{"compound": "Ir(110)/B6P(01-12) stack", "method": "r2SCAN+rVV10", "minimum distance across the interface d_min [angstrom]": 2.00, "interfacial dipole energy [eV]": 0.269}
{"compound": "TiAl(110)/SrP(10-10) stack", "method": "r2SCAN+rVV10", "minimum distance across the interface d_min [angstrom]": 2.46, "interfacial dipole energy [eV]": 1.93}
{"compound": "Pd4Se(100)/Si(110) stack, lattice match 2", "method": "r2SCAN+rVV10", "minimum distance across the interface d_min [angstrom]": 2.31, "interfacial dipole energy [eV]": -0.134}
{"compound": "Fm-3m TiN(100) on R-3m RbHoSe2(10-14), fit 2", "method": "r2SCAN+rVV10", "minimum distance across the interface d_min [angstrom]": 2.40, "interfacial dipole energy [eV]": -0.0136}
{"compound": "Ir(111)/AgScO2(0001) stack, lattice match 3", "method": "r2SCAN+rVV10", "minimum distance across the interface d_min [angstrom]": 2.69, "interfacial dipole energy [eV]": 1.64}